formula	space group	case	theory	result
ZrO2	Pca21	C on O's site, on the 4a site with 3 Zr + 1 O neighbours at a mean 2.23 Å	HSE06	distance from the C atom to its nearest neighbour, O (charge +4) 1.29 Å; displacement of the C atom from the lattice site (charge +4) 1.81 Å; distance from the C atom to its nearest neighbour, O (charge +3) 1.37 Å; displacement of the C atom from the lattice site (charge +3) 1.59 Å; distance from the C atom to its nearest neighbour, O (charge +2) 1.44 Å; displacement of the C atom from the lattice site (charge +2) 1.59 Å
ordered Hf$_{0.5}$Zr$_{0.5}$O$_2$	Cmmm, No. 65	carbon replacing hafnium	r²SCAN	distance from the C atom to its nearest neighbour, O (charge +4) 1.29 Å; displacement of the C atom from the lattice site (charge +4) 1.22 Å; distance from the C atom to its nearest neighbour, O (charge +1) 1.30 Å; displacement of the C atom from the lattice site (charge +1) 1.20 Å; distance from the C atom to its nearest neighbour, O (charge -2) 1.28 Å; displacement of the C atom from the lattice site (charge -2) 1.82 Å